First-principles data

Task: estimate the RPBE on r²SCAN geometries result for vacancy-assisted Cr migration in tantalum hemicarbide (Ta2C) [P-3m1] (on Ta's site, paired with a vacancy of Ta).
Answer: magnetic moment of Cr in the lowest-energy state 1.87 Bohr magnetons

Q: What does r²SCAN with a full core hole give for an O atom (neighbours Zn at 1.98 Å (which has 4 O), Zn at 2.00 Å (5 O), In at 2.21 Å (6 O), In at 2.36 Å (6 O)) in In-Zn-O in the amorphous phase (In:Zn at. ratio 1:2) (defect-free, quenched sample 7, 1 eV broadening, energy scale calibrated to ZnO's measured peak) (remark: not checked against measurements; a learned potential made the glass)?
A: The σ_peak (O K-edge absorption, 1st of 3 peaks) is 0.83 Mb, the peak absorption cross section at the oxygen K edge (2nd peak out of 3) is 1.05 Mb and the O K-edge XANES peak cross-section (peak 3 of 3) is 0.35 Mb.